Calculated properties

Compound	Space group	Theory	Result
HfTa15O35	Amm2	GGA-PBEsol	magnetic moment per atom 0.0 μB per atom
Ba2TiPoO6	No. 225	r²SCAN	highest hole effective mass in any crystal direction 0.43 m₀; VB1–VB2 splitting at the VBM 1.59 eV; minimum CB to CB+1 separation ΔE_min around the CBM 0.10 eV; minimum splitting between the top two valence bands near the VBM 1.42 eV